DFT results

1. w-AlN, Zn_i defect, charge +2: PBEsol (partly with r²SCAN force constants) + T-matrix (remark: not checked against measurements; the defect's scattering is probably a little low; a weak resonance can come from the cell's size) phonon frequency at the scattering resonance 2.8 THz
2. a-InGaZnO (In:Ga:Zn = 1:3:2), O atom (of those within 4 Å) whose 1s level changes most at an O vacancy holding two H (charge 0): LAK on r²SCAN geometries (remark: such values missed their lab check; a learned potential made the glass; some sites aren't minima in HSE06; some sites include a lasting rearrangement of the glass) 6-site mean of the magnitude of C_Q = eQV_zz/h for O-17 3.94 MHz, minimum magnitude of the ¹⁷O quadrupolar coupling constant C_Q over 6 sites 2.56 MHz, ¹⁷O NMR quadrupolar coupling magnitude abs(C_Q), highest of 6 sites 5.15 MHz, ¹⁷O NQCC (C_Q) magnitude scatter (1σ, N = 6 sites) 0.95 MHz
3. a-InGaO (In:Ga = 2:1), In atom (bonded to 6 O at 2.08 to 2.27 Å), defect-free, quenched sample 1: LAK on r²SCAN geometries (remark: such values missed their lab check, which had only other elements; a learned potential made the glass; the sign means little, as η is near 1) indium-115 quadrupolar coupling C_Q -185 MHz
4. gaseous RhCl4, name: rhodium tetrachloride: ωB97M-V//ωB97X-D3(BJ) electronic energy difference E(quartet) − E(doublet) 0.37 eV
5. the gas-phase protolysis MoCl5 + (CH3)2NNH2 → Mo(CH3N(CH3)NH)Cl4 + HCl: r²SCAN-D4//ωB97X-D3(BJ) (remark: the same calculation in ωB97M-V missed its lab check on activation energies) ΔH‡(298 K) relative to separated reactants on the doublet surface -56.2 kJ mol⁻¹
6. Mg/Hf co-substituted wurtzite AlN with cation-site fractions of 16.7% Mg and 16.7% Hf, (0001) film at -2% biaxial strain, one quasi-random Al32Mg8Hf8N48 cell, single domain: r²SCAN+rVV10 (remark: not checked against measurements) elastic stiffness constant C11 333 GPa, elastic stiffness constant C12 156 GPa, elastic stiffness constant C13 124 GPa, elastic stiffness constant C33 285 GPa, elastic stiffness constant C44 87 GPa
7. gas-phase dipolar dissociation e⁻ + W(CO)2(N2) → W(CO)(N2)⁻ + CO⁺ + e⁻: r²SCAN-D4//ωB97X-D3(BJ) (remark: not checked against measurements) 0 K thermochemical threshold energy 15.11 eV
8. a-InGaZnO (In:Ga:Zn = 1:1:2), In atom (neighbours O at 2.09, 2.11, 2.30 and 2.37 Å; nearest metal Zn at 3.02 Å; 1.94 Å from the defect) with the most spin in its sphere at an O vacancy holding one H (charge 0; as H on metal; the missing O was bonded to 2 In and 2 Zn; nearest metals In at 1.9 Å, Zn at 2.0 Å, Zn at 2.2 Å, In at 2.7 Å and Zn at 3.5 Å): LAK on r²SCAN geometries (remark: a learned potential made the glass; this form is never the stable one in HSE06) local s spin magnetization inside the PAW sphere 0.196 electrons, l = 1 projected spin population in the atom's PAW augmentation sphere 0.119 electrons, d-orbital spin population in the atom's PAW sphere -0.007 electrons